Within r2SCAN + a Boltzmann size-effect model, rhombohedral CoPtO₂ (cobalt platinum oxide) (R3̄m) ((10-11) top surface, current in that plane and perpendicular to [-12-10], single crystal with fully diffuse surfaces) (remark: not checked against measurements; its bulk resistivity comes from a calculation that missed its lab check) is found to have a resistivity of a 5 nm wide square wire at 295 K of 143000 μΩ·cm, a resistivity of a 10 nm wide square wire at 295 K of 73500 μΩ·cm and a resistivity of a 20 nm wide square wire at 295 K of 38700 μΩ·cm. Within r2SCAN + a Boltzmann size-effect model, CaAu2 (Imma) ((110) top surface, current in that plane and perpendicular to [1-11], single crystal with fully diffuse surfaces) (remark: not checked against measurements; its bulk resistivity comes from a calculation that missed its lab check) is found to have a resistivity of a 5 nm wide square wire at 295 K of 50.7 μΩ·cm, a resistivity of a 10 nm wide square wire at 295 K of 31.9 μΩ·cm and a resistivity of a 20 nm wide square wire at 295 K of 22.5 μΩ·cm. Lu2Ni2Al (Immm) (averaged over orientations, single crystal with fully diffuse surfaces) was studied in r2SCAN+SOC + a Boltzmann size-effect model (remark: not checked against measurements; its bulk resistivity comes from a calculation that missed its lab check), where its resistivity of a 5 nm wide square wire at 295 K equals 63.9 μΩ·cm, its resistivity of a 10 nm wide square wire at 295 K equals 44.9 μΩ·cm, its resistivity of a 20 nm wide square wire at 295 K equals 35.4 μΩ·cm and its resistivity of a 50 nm wide square wire at 295 K equals 30.0 μΩ·cm. orthorhombic intermetallic Ca₂Pt₂Cd (Immm) (averaged over orientations, single crystal with fully diffuse surfaces) was studied in r2SCAN+SOC + a Boltzmann size-effect model (remark: not checked against measurements; its bulk resistivity comes from a calculation that missed its lab check), where its resistivity of a 5 nm wide square wire at 295 K equals 47.5 μΩ·cm, its resistivity of a 10 nm wide square wire at 295 K equals 29.9 μΩ·cm, its resistivity of a 20 nm wide square wire at 295 K equals 21.0 μΩ·cm and its resistivity of a 50 nm wide square wire at 295 K equals 15.7 μΩ·cm. monoclinic CoGe ((110) top surface, current in that plane and perpendicular to [001], single crystal with fully diffuse surfaces) was studied in r2SCAN + a Boltzmann size-effect model (remark: not checked against measurements; its bulk resistivity comes from a calculation that missed its lab check), where its resistivity of a 5 nm wide square wire at 295 K equals 127 μΩ·cm, its resistivity of a 10 nm wide square wire at 295 K equals 85.3 μΩ·cm and its resistivity of a 20 nm wide square wire at 295 K equals 64.4 μΩ·cm. orthorhombic intermetallic Pd₂In (Pnma) ((101) top surface, current in that plane and perpendicular to [010], single crystal with fully diffuse surfaces) was studied in r2SCAN + a Boltzmann size-effect model (remark: not checked against measurements; its bulk resistivity comes from a calculation that missed its lab check), where its resistivity of a 5 nm wide square wire at 295 K equals 37.3 μΩ·cm, its resistivity of a 10 nm wide square wire at 295 K equals 24.8 μΩ·cm and its resistivity of a 20 nm wide square wire at 295 K equals 18.3 μΩ·cm. Within r2SCAN + a Boltzmann size-effect model, tetragonal intermetallic WNi₄ (I4/m) ((110) top surface, current in that plane and perpendicular to [001], single crystal with fully diffuse surfaces) (remark: not checked against measurements; its bulk resistivity comes from a calculation that missed its lab check) is found to have a resistivity of a 5 nm wide square wire at 295 K of 67.0 μΩ·cm, a resistivity of a 10 nm wide square wire at 295 K of 49.2 μΩ·cm and a resistivity of a 20 nm wide square wire at 295 K of 40.4 μΩ·cm. Within r2SCAN + a Boltzmann size-effect model, rhombohedral intermetallic Ni₂AuSn₄ (R3̄m) ((11-20) top surface, current in that plane and perpendicular to [1-100], single crystal with fully diffuse surfaces) (remark: not checked against measurements; its bulk resistivity comes from a calculation that missed its lab check) is found to have a resistivity of a 5 nm wide square wire at 295 K of 95.3 μΩ·cm, a resistivity of a 10 nm wide square wire at 295 K of 55.8 μΩ·cm and a resistivity of a 20 nm wide square wire at 295 K of 36.2 μΩ·cm. Within r2SCAN + a Boltzmann size-effect model, orthorhombic YCoSi₂ (yttrium cobalt silicide) (Cmcm) ((011) top surface, current in that plane and perpendicular to [100], single crystal with fully diffuse surfaces) (remark: not checked against measurements; its bulk resistivity comes from a calculation that missed its lab check) is found to have a resistivity of a 5 nm wide square wire at 295 K of 153 μΩ·cm, a resistivity of a 10 nm wide square wire at 295 K of 110 μΩ·cm and a resistivity of a 20 nm wide square wire at 295 K of 89.1 μΩ·cm.